| Crystal | Space group | System | Method | Remark | Result | observed |
|---|---|---|---|---|---|---|
| zinc blende MgSe | - | Re dopant on a Mg site (Re_Mg), 1 in 27 | LC-ωPBE | - | net μ_spin per cell 1 μB; largest local spin magnetic moment μ_spin 0.729 μB | - |
| 4H-SiC | - | Ni dopant on a Si site (Ni_Si) (site 2 of 2), 1 in 16 | B1WC | - | calculated widest band gap in the vicinity of the Fermi level 0.774 eV; calculated E_LUMO − E_HOMO 0.000 eV | undoped SiC (4H, P63mc): band gap 3.3 eV |
| β-As2Te3 | R-3m | Si substituting for Te (3-fold site), 1 in 21 | GGA-PBEsol | doubtful: it includes the strain energy of another functional's geometry | substitution energy E_sub 1.49 eV | - |
| SrPtGa3 | I4mm | (100) surface, 6.5 Å film | r²SCAN | - | calculated VBM–CBM gap 0.00 eV | - |
| BaMgBiF (barium magnesium bismuth fluoride) | P4/nmm | Ag dopant on a Mg site (Ag_Mg), 1 in 8 | r2SCAN+rVV10 | doubtful: it includes the strain energy of another functional's geometry | substitution energy E_sub 1.26 eV | - |
| Mo2O3 (molybdenum oxide) | R-3c | - | GGA-PBEsol | - | N(E) within ~0.4 eV of EF 0.175 states/eV per atom | - |
| CV2 | P-3m1 | Bi dopant on a vanadium site (Bi_V), 16.7% Bi | r²SCAN | - | lattice parameter along the a axis 2.904 Å; lattice parameter c 5.292 Å; mean dopant–neighbour distance over the 3 closest atoms 2.725 Å; relative change in volume per atom 19.79 % | - |
| ordered Sn0.25Ge0.75Se2 | C2 | Si dopant on a Ge site (Si_Ge) (site 2 of 2), 16.7% Si | TPSSh | - | calculated widest band gap in the vicinity of the Fermi level 2.457 eV; calculated E_LUMO − E_HOMO 2.457 eV | - |
| HgIn4P4S | R3m | (11-20)-oriented surface, 4.2 Å film | r²SCAN | - | surface formation energy 0.45 J m-2 | - |
| BaGe2Sb2 | C2/m | - | GGA-PBEsol | - | polycrystalline shear modulus in the Voigt-Reuss-Hill approximation 26.56 GPa; Young's modulus (Voigt–Reuss–Hill average) 66.54 GPa; Poisson's ratio (Voigt–Reuss–Hill average) 0.253; polycrystalline longitudinal sound velocity 3.655 km s⁻¹; polycrystalline transverse sound velocity 2.103 km s⁻¹; elastic-constant Debye temperature TD 226.1 K | - |
| TaPt2 | Immm | (001) surface, 12.7 Å film | HSE | doubtful: it includes the strain energy of another functional's geometry | surface formation energy 2.52 J m-2 | - |
| Ni-Ga-Al compound NiGa2Al | P21/m | neutral Al vacancy defect (Vac_Al), 24-atom cell | GGA-PBEsol | - | mean radial shift ⟨Δr⟩ of the defect's first neighbours (negative if inward) 0.185 Å; displacement d_max of the most displaced host atom 0.250 Å | - |
| ordered Sn0.5Ge0.5S0.5Te0.5 | Pm | - | SCAN+rVV10 | - | hole effective mass (harmonic mean over directions) 0.254 m0 | - |
| PbZnS2 | P3m1 | neutral Pb vacancy (3-fold site), 32-atom cell, from the pure elements | HSE06+D3(BJ) | doubtful: it includes the strain energy of another functional's geometry | ΔEf 3.87 eV | - |
| ordered PbSnSe0.75Te1.25 | Cm | - | GGA-PBEsol | - | bulk elastic modulus 47 GPa | - |
| Ga6AlAs4Sb3 | P1 | neutral Ga-on-As antisite (site 3 of 4), 28-atom cell | r²SCAN | - | mean radial shift ⟨Δr⟩ of the defect's first neighbours (negative if inward) -0.022 Å; displacement d_max of the most displaced host atom 0.070 Å | - |